With PBEsol ΔSCF on r2SCAN+rVV10 geometries, we obtain for a Ta atom (bonded to H and 5 Cl) of intact adsorbed TaCl5 on (111) face of TiN with a full O adlayer, one-third H-capped, occupying the positions of the missing next N layer (adsorption density 1.08 nm⁻²) (remark: its lab check passed, but had no case like this; an idealized termination; its calibration, in a metal, may not carry over; a bond of the surface opens; less sure for a transition metal in a compound) a core-level Ta 4f7/2 binding energy (from the Fermi level, calibrated to one measured line) of 24.91 eV.
Calculations on a Ta atom (bonded to 5 Cl, and to F of the surface) of intact adsorbed TaCl5 on amorphous HfO<sub>2</sub> surface at a coverage of 6.7 F atoms per nm² (adsorption density 0.84 nm⁻²) with PBEsol ΔSCF on r2SCAN+rVV10 geometries (remark: its lab check passed, but had no case like this; one small patch, and a learned potential made the glass; the surface is metastable, as it has a lower form; its calibration, in a metal, may not carry over; less sure, as electrons probably drifted into a level that the hole pulls down; less sure for a transition metal in a compound) yield a core-level Ta 4f7/2 binding energy (from the vacuum level of the adsorbate-free surface, calibrated to one measured line) of 32.85 eV.
Calculations on a surface Ta atom (bonded to 5 N, and to C of the adsorbate; 2.6 Å below the adsorbate-free surface's top heavy atom) beside reacted CF2 (split into C (on N and Ta) and 2 × F (on Ta)) on bare cubic TaN(100), distorted (coverage 0.65 per nm²) with PBEsol ΔSCF on r2SCAN+rVV10 geometries (remark: its lab check passed, but had no case like this; the thin slab distorts; the surface is metastable, as it has a lower form; the slab is probably too thin, so it may be 0.4 eV off; its calibration, in a metal, may not carry over; other products may be lower) yield a core-level Ta 4f7/2 binding energy (from the Fermi level, calibrated to one measured line) of 23.26 eV.
Calculations on a surface Ta atom (bonded to 10 Ta, and to 2 Cl and Mo of the adsorbate; 0.2 Å above the adsorbate-free surface's top heavy atom; one of 2 alike) beside reacted MoCl5 (split into Mo (on Ta) and 5 × Cl (on Ta)) on bare Ta(110) surface (adsorption density 0.81 nm⁻²) with PBEsol ΔSCF on r2SCAN+rVV10 geometries (remark: its lab check passed, but had no case like this; other products may be lower) yield a core-level Ta 4f7/2 binding energy (from the Fermi level, calibrated to one measured line) of 22.36 eV and a core-level Ta 4f7/2 binding-energy shift (relative to the substrate's own line) of 0.80 eV.
Calculations on a surface Ta atom (bonded to 5 O, and to O of the adsorbate; 1.9 Å below the adsorbate-free surface's top heavy atom) beside intact adsorbed EtOH on amorphous Ta<sub>2</sub>O<sub>5</sub> surface at a coverage of 4.7 OH per nm² (adsorption density 0.79 nm⁻²) with PBEsol ΔSCF on r2SCAN+rVV10 geometries (remark: its lab check passed, but had no case like this; one small patch, and a learned potential made the glass; the surface is metastable, as it has a lower form; its calibration, in a metal, may not carry over; less sure for a transition metal in a compound) yield a core-level Ta 4f7/2 binding energy (from the vacuum level of the adsorbate-free surface, calibrated to one measured line) of 30.81 eV.